N-substituted InSb (F-43m, 6.25% N occupancy on the Sb site, 9.0×10²⁰ cm⁻³), neutral dopants in a periodic supercell, lattice constants fixed at the undoped r2SCAN+rVV10 values, without SOC | HSE06 on r2SCAN geometries (remark: not checked against measurements; the doped cell's gap is inverted; the doped cell is a semimetal) | calculated bandgap from the top of the filled bands to the bottom of the empty bands in the doped cell, on the sampled k-mesh: 0.000 eV
2H-MoSe2 (P63/mmc) with Si on 2.08% of the Se sites (6.7×10²⁰ cm⁻³), bulk layered crystal, periodic array of neutral dopants, at the undoped r2SCAN+rVV10 lattice, no spin-orbit coupling | LAK on r2SCAN+rVV10 geometries (remark: not checked against measurements; other states lie between the host-like edges) | calculated bandgap from the top of the filled bands to the bottom of the empty bands in the doped cell, on the sampled k-mesh: 0.737 eV